free-standing HfO₂ slab (parent phase: polar orthorhombic Pca21, orientation: (011), cation layers: 8), polar axis c, with 1 × (Cl⁻ added on the positive face and H⁺ added on the negative face) per 37 Å² cell by PBEsol on r2SCAN+rVV10 geometries (remark: not checked against measurements) → specific surface energy (mean of both faces, relative to the crystal and free HCl at 0 K) 1.07 J m-2, total energy referenced to the bulk monoclinic (P21/c) crystal and isolated HCl molecules at T = 0 K 370.9 meV per cation, bulk energy of the parent phase with respect to monoclinic P21/c bulk 60.0 meV per cation